Calculated properties

dissociation of adsorbed CHCN into adsorbed CH and CN on the Al-terminated RuAl(100) surface by RPBE//rev-vdW-DF2 (remark: not checked against measurements) => reaction energy at infinite separation of the adsorbed species 0.91 eV